Simulation summary

Fe5O7 (Cm) by r²SCAN+U => percent change in lattice parameter a per 1% change in volume 0.30, Δb/b (%) per 1% ΔV/V 0.30, percent expansion of the c axis for 1% volume expansion 0.41
Mg2CoIr5B2 (P4/mbm) by DFT (r2SCAN) => percent change in lattice parameter a per 1% change in volume 0.36, percent expansion of the c axis for 1% volume expansion 0.28
Ca4GeN4 (P21/c) by DFT (r2SCAN) => percent change in lattice parameter a per 1% change in volume 0.28, Δb/b (%) per 1% ΔV/V 0.33, percent expansion of the c axis for 1% volume expansion 0.41
Mo2GaC MAX phase (P63/mmc) by DFT (r2SCAN) => percent change in lattice parameter a per 1% change in volume 0.41, percent expansion of the c axis for 1% volume expansion 0.18
CuGa3As2Se2 (P-4m2) by DFT (r2SCAN) => percent change in lattice parameter a per 1% change in volume 0.33, percent expansion of the c axis for 1% volume expansion 0.34
YFe4Al8 (I4/mmm) by DFT (r2SCAN) => percent change in lattice parameter a per 1% change in volume 0.33, percent expansion of the c axis for 1% volume expansion 0.34
SnSb4Se7 (P-3m1) by r²SCAN+rVV10 => percent change in lattice parameter a per 1% change in volume 0.17, percent expansion of the c axis for 1% volume expansion 0.66
FeNi8 (I4/mmm) by DFT (r2SCAN) => percent change in lattice parameter a per 1% change in volume 0.33, percent expansion of the c axis for 1% volume expansion 0.33
ordered CuAlTe1.5S0.5 (C2) by r²SCAN+rVV10 => percent change in lattice parameter a per 1% change in volume 0.31, Δb/b (%) per 1% ΔV/V 0.36, percent expansion of the c axis for 1% volume expansion 0.33
Sr3Al2Ge2 (Immm) by DFT (r2SCAN) => percent change in lattice parameter a per 1% change in volume 0.27, Δb/b (%) per 1% ΔV/V 0.41, percent expansion of the c axis for 1% volume expansion 0.32
rhombohedral LaFeO3 (R-3c) by r²SCAN+U => percent change in lattice parameter a per 1% change in volume 0.31, percent expansion of the c axis for 1% volume expansion 0.39
LaSbF8 (P21/m) by DFT (r2SCAN) => percent change in lattice parameter a per 1% change in volume 0.61, Δb/b (%) per 1% ΔV/V 0.22, percent expansion of the c axis for 1% volume expansion 0.26
FeNbO4 (C2/m) by r²SCAN+U => percent change in lattice parameter a per 1% change in volume 0.37, Δb/b (%) per 1% ΔV/V 0.28, percent expansion of the c axis for 1% volume expansion 0.35
Cu3Si (I4/mmm) by DFT (r2SCAN) => percent change in lattice parameter a per 1% change in volume 0.34, percent expansion of the c axis for 1% volume expansion 0.31
ZrCo3B2 (P6/mmm) by DFT (r2SCAN) => percent change in lattice parameter a per 1% change in volume 0.32, percent expansion of the c axis for 1% volume expansion 0.37
Nb7Ru6B8 (P6/m) by DFT (r2SCAN) => percent change in lattice parameter a per 1% change in volume 0.33, percent expansion of the c axis for 1% volume expansion 0.35
V3GaC2 (P63/mmc) by DFT (r2SCAN) => percent change in lattice parameter a per 1% change in volume 0.33, percent expansion of the c axis for 1% volume expansion 0.34
CrPSe4 (C2/m) by r²SCAN+rVV10 => percent change in lattice parameter a per 1% change in volume 0.08, Δb/b (%) per 1% ΔV/V 0.18, percent expansion of the c axis for 1% volume expansion 0.74
CaCo2P2 (I4/mmm) by DFT (r2SCAN) => percent change in lattice parameter a per 1% change in volume 0.20, percent expansion of the c axis for 1% volume expansion 0.61
BiGaO3 (P4mm) by DFT (r2SCAN) => percent change in lattice parameter a per 1% change in volume 0.18, percent expansion of the c axis for 1% volume expansion 0.65
PbSb2O6-type MnSb2O6 by r²SCAN+U => percent change in lattice parameter a per 1% change in volume 0.16, percent expansion of the c axis for 1% volume expansion 0.67
theta-Ni2Si by DFT (r2SCAN) => percent change in lattice parameter a per 1% change in volume 0.28, percent expansion of the c axis for 1% volume expansion 0.43
Sr2BN2Cl (Pnma) by DFT (r2SCAN) => percent change in lattice parameter a per 1% change in volume 0.34, Δb/b (%) per 1% ΔV/V 0.40, percent expansion of the c axis for 1% volume expansion 0.26
ordered Sc0.5Al0.5N (Pmc21) by DFT (r2SCAN) => percent change in lattice parameter a per 1% change in volume 0.11, Δb/b (%) per 1% ΔV/V -0.06, percent expansion of the c axis for 1% volume expansion 0.94